Simulation summary

FrAsTeO6 in P312, neutral Li interstitial defect, 27-site supercell, all Δμ = 0 relative to the elemental phases / HSE06 (remark: doubtful: it includes the strain energy of another functional's geometry) / ΔEf: 1.42 eV
Au6In2Sn in C2/m / BEEF-vdW / D(E) averaged from about 0.2 eV below to about 0.2 eV above EF: 0.300 states/eV per atom